DFT results

Crystal & Symmetry & System & Functional & Remark & Specific surface energy [J/m2] \\
\hline
CoCu2 & I4/mmm & (100) surface, 6.1 Å film & r²SCAN & doubtful: it includes the strain energy of another functional's geometry & 2.0 \\
FeCu & P4/mmm & (110) surface, 8.7 Å film & GGA-PBE & - & 2.1 \\
ordered NbAs0.5P0.5(010) surface & No. 44 & 5.1 Å film & GGA-PBEsol & - & 2.8 \\
AgGaSeTe(11-20) surface & No. 156 & 7.7 Å film & PET-OMAD-S (machine-learned potential) & doubtful: the cells may differ in a second way, such as a distortion that only some of them made, so their differences needn't come from the stated change & -0.2 \\
AlIn5N6(10-10) surface & No. 157 & 5.3 Å film & GGA-PBE & - & 1.4 \\
ordered Hf0.5Zr0.5O2(010) surface & No. 7 & 10.5 Å film & rev-vdW-DF2 & doubtful: it includes the strain energy of another functional's geometry & 1.6 \\
ordered AlP0.5As0.5(11-20) surface & No. 160 & 7.9 Å film & GGA-PBE & doubtful: it includes the strain energy of another functional's geometry & 0.8 \\
InGaAsSb(11-20) surface & No. 156 & 8.6 Å film & PBE+D3 & doubtful: it includes the strain energy of another functional's geometry & 0.4 \\
cadmium germanium nitride (CdGeN2) & No. 156 & (11-20) surface plane, 9.8 Å film & GGA-PBEsol & - & 0.7 \\
gamma-molybdenum monocarbide(11-20) surface & No. 187 & 5.8 Å film & GGA-PBEsol & - & 3.7 \\
Mg2CdO3 & P-3m1 & (10-10) surface, 5.3 Å film & PET-OMat-S (machine-learned potential) & - & 2.0 \\
AuNiPdSn(11-20) surface & No. 156 & 4.0 Å film & GGA-PBEsol & - & 1.1 \\
zinc-blende cadmium(II) sulfide(110) surface & - & 8.4 Å film & PET-MAD-S 1.6+D3(BJ) (machine-learned potential) & - & 0.6 \\
InGa2As3 & Imm2 & (100) surface, 8.1 Å film & SevenNet-l3i5 (machine-learned potential) & - & 0.5 \\
TiHfCN & R3m & (11-20) surface, 7.8 Å film & PET-OMat-S (machine-learned potential) & - & 2.9 \\
FeNiB2(010) surface & No. 11 & 4.5 Å film & MACE-MPA-0 (machine-learned potential) & - & 2.5 \\
indium(II) telluride (InTe) & No. 140 & (101) surface plane, 10.8 Å film & GGA-PBEsol & - & 0.4 \\
CrGeTe2(001) surface & No. 58 & 8.1 Å film & GGA-PBE & doubtful: it includes the strain energy of another functional's geometry & 0.3 \\
BiInS3(010) surface & No. 11 & 7.7 Å film & optB88-vdW & doubtful: it includes the strain energy of another functional's geometry & 0.5 \\
Hf2Au(001) surface & No. 139 & 17.3 Å film & GGA-PBEsol & - & 2.9 \\
In2AlN3(100) surface & No. 36 & 15.3 Å film & SevenNet-l3i5 (machine-learned potential) & - & 1.3 \\
TiCoNi2Al2(010) surface & No. 38 & 8.1 Å film & PET-OMat-S (machine-learned potential) & - & 1.7 \\
AgCuZn2 & P4/mmm & (110) surface, 8.5 Å film & LDA & doubtful: it includes the strain energy of another functional's geometry & 1.4 \\
ordered Cd0.6Zn0.4S(010) surface & No. 8 & 4.0 Å film & GGA-PBEsol & - & 0.4 \\